Computed values

1. silicon (100) surface in the 2×1 reconstruction with one hydrogen atom at each end of every dimer, etch step (*Si)2(*SiH)SiH + F2(g) → (*Si)2SiHF + *SiHF (F2 breaking the Si-Si dimer bond; doped with As; As in place of a subsurface Si, two bonds from the site), 1.18 nm² cell: r2SCAN+rVV10 (remark: a state is metallic, and so sensitive to the k-mesh; for very heavy doping, and the dopant's effect is uncertain by about 0.1 eV) zero-point correction to the reaction energy (from the separated reactants to the product) 0.09 eV